Computed values

formula & system & theory & minimum C-Cu distance between adsorbate C and surface Cu [angstrom] \\
\hline
C2H2 adsorbed on bare Cu(111) & coverage 1.14 per nm², intact & RPBE & 2.05 \\